| crystal | symmetry | case | functional | remark | result |
|---|---|---|---|---|---|
| β-PbF2(111) | - | reaction Pb(C2H5)2* → Pb vacancy + Pb(C2H5)2(g) at a top Pb atom (originally bonded to 7 F), 1.35 nm² cell | HSE06-D3(BJ)//r2SCAN+rVV10 | not checked against measurements; a state may be metastable; includes a rearrangement of the surface; may include a rearrangement of the surface; the vacancy's form may be peculiar to r2SCAN+rVV10 | energy to desorb the etch product 1.56 eV |
| initially unpassivated rhodium (100) surface with nitrogen adsorbed to an areal density of 10.5 atoms/nm² | - | reaction NH3(g) → N(surface) + 3/2 H2(g), 1.15 nm² surface cell | rev-vdW-DF2//r2SCAN+rVV10 | r2SCAN+rVV10 missed its lab check; a rebuilt layer, which a real surface needn't reach; r2SCAN+rVV10's magnetism here may be an artefact | mean ΔE_rxn from zero up to this coverage 0.77 eV |
| RuTi | #221 | Re substitutional on Ru (Re_Ru) | PBEsol on r2SCAN geometries | not checked against measurements | defect formation energy of dissolved Re, chemical potentials fixed by bulk Re and bulk Ru 0.45 eV |
| (111)-oriented CoSi2 with a bare surface ending in the atomic planes Si, Co, Si | - | Cl atom (in AlCl2; bonded to Al; one of 2 alike) of reacted AlMeCl2 (split into AlCl2 (on Co) and CH3 (on Si)), adsorption density 0.91 nm⁻² | PBEsol ΔSCF on r2SCAN+rVV10 geometries | its lab check passed, but had no case like this; other products may be lower | Cl 2p3/2 core-level binding energy (CLBE, Fermi-level reference, aligned to one measured peak) 198.35 eV |
| Si(110) with a monolayer of F (one on each outermost Si atom) | - | etch step (*Si)(*SiF)SiF2 + F2(g) → (*Si)SiF3 + *SiF2 (F2 breaking the Si-Si chain bond; once the site has reacted with 1 F2), 1.25 nm² surface cell | HSE06-D3(BJ)//r2SCAN+rVV10 | its k-points omit Γ, so the gap may be too wide | calculated E_gap (thin slab, incl. surface states, before reaction) 2.45 eV; vacuum-aligned HOMO level of the starting slab -7.44 eV; lowest unoccupied level of the slab relative to the vacuum level before reaction -4.99 eV; calculated thin-slab bandgap (transition state, surface states included) 1.62 eV |
| tetragonal perovskite barium titanium oxide | - | Pd substitutional on Ti (Pd_Ti) | G0W0@r2SCAN + r2SCAN relaxation energies | the perfect host is probably unstable at 0 K; less sure for a partly filled d or f shell; the host's gap is unsure; not converged with the cell's size; not checked against measurements | ε(0/-) − Ev 1.65 eV |
| pristine (001) facet of C54-type TiSi2 | - | surface Ti atom (bonded to 8 Si, and to N of the adsorbate; 0.1 Å above the adsorbate-free surface's top heavy atom) beside reacted ZrCp(NMe2)3 (split into C9H17N2Zr (on Si and Ti) and C2H6N (on Ti)), adsorption density 0.64 nm⁻² | RPBE ΔSCF on r2SCAN+rVV10 geometries | its lab check passed, but had no case like this; the thin slab distorts; the surface is metastable, as it has a lower form; other products may be lower | titanium 2p3/2 core-electron binding energy shift (ΔCEBE) from the same level in the substrate 0.70 eV |
| In-Ga-Zn oxide (amorphous, 5:1:3 metal atomic ratio) | - | In atom (bonded to 5 O; 2.57 Å from the defect) at interstitial H (charge -1; as a hydroxyl; nearest metals Zn at 2.6 Å, Zn at 2.6 Å, In at 2.6 Å, In at 2.6 Å and Ga at 2.7 Å) | LAK on r2SCAN geometries | such values missed their lab check, which had only other elements; a learned potential made the glass; metals trap two of the electrons, and in HSE06 such forms are almost never as stable as charge +1; includes a lasting rearrangement of the glass; the sign means little, as η is near 1 | nuclear quadrupole interaction constant C_Q(¹¹⁵In) -180 MHz |
| substitutional Sb on one Sc site 2.6 Å below the Sc-terminated ScSi(010) surface | - | c < a < b setting | rev-vdW-DF2 | this method missed its lab check on pure metals | substitution energy E_sub with SbH3 gas minus 3/2 H2 as the Sb reservoir and solid Sc as the Sc reservoir 1.57 eV; solute segregation energy (zero at the corresponding site 4.8 Å deep, negative where this site is more stable) -0.21 eV |
| zinc telluride | #216 | pure shear stress on the (111) plane in the [-1-12] direction | DFT (r2SCAN) | - | shear force per unit deformed area at 1.4% shear strain 0.29 GPa; shear force per unit deformed area at 3.5% shear strain 0.73 GPa; shear force per unit deformed area at 7% shear strain 1.53 GPa; shear force per unit deformed area at 10.5% shear strain 2.38 GPa; shear force per unit deformed area at 14% shear strain 3.26 GPa; shear force per unit deformed area at 17.5% shear strain 4.14 GPa |
| Pca2_1 HfO2 (011) slab in vacuum (8 cation layers) | - | polar axis along c, each face with 1 × (2 N substituted for 3 O) per 37 Å² surface cell | r2SCAN+rVV10 | not checked against measurements | vertical distance from cation layer 1 to cation layer 2, counted from the surface with positive bound charge 1.615 Å; vertical distance from cation layer 3 to cation layer 4, counted from the surface with positive bound charge 1.694 Å; vertical distance from cation layer 4 to cation layer 5, counted from the surface with positive bound charge 1.828 Å |
| free-standing wurtzite (P6_3mc) ZnO(0001) slab with 6 cation layers | - | 2×2 slab, positive and negative faces covered with NH2⁻ and H⁺, respectively, at 2 per 36 Å² each | r2SCAN+rVV10 | not checked against measurements; the bare film is only metastable | NH3 adsorption energy per pair of charges placed on the faces, relative to the clean slab (negative if exothermic) -2.769 eV |